Computed values

Calculations on breakdown of Mo(C₂H₄)F₄ already adsorbed on molybdenum (110) into MoF₄* and C₂H₄* with harmonic transition-state theory on RPBE//rev-vdW-DF2 (remark: the saddle has no imaginary mode on a rigid slab) yield a log10 k_fwd (s⁻¹) at 200 °C of 4.0, a log10 k_fwd (s⁻¹) at 300 °C of 5.6, a log10 k_fwd (s⁻¹) at 400 °C of 6.7 and a base-10 logarithm of the per-site reverse rate constant in s⁻¹ at 300 °C and unit coverages of 1.0.

Calculations on the reaction Al(CH3)(Cp)* → Al(Cp)* + CH3* on Al-terminated Al3Ta(110) with harmonic transition-state theory on rev-vdW-DF2 (remark: this method missed its lab check on barriers) yield a log10 k_fwd (s⁻¹) at 200 °C of 8.0, a log10 k_fwd (s⁻¹) at 300 °C of 8.9, a log10 k_fwd (s⁻¹) at 400 °C of 9.5 and a base-10 logarithm of the per-site reverse rate constant in s⁻¹ at 300 °C and unit coverages of 9.8.